Computed values

Calculations on the reaction NH3* → NH2* + H* on Ru(0001) precovered with 1.9 Me-amd per nm² (1.59 nm² cell, Me-amd: N,N'-dimethylacetamidinate) with r²SCAN+rVV10//rev-vdW-DF2 (remark: the same calculation in rev-vdW-DF2 missed its lab check on clean surfaces' barriers; any barrier to entering the layer is left out) yield an energy of the transition state relative to the gas-phase reactant of 0.27 eV.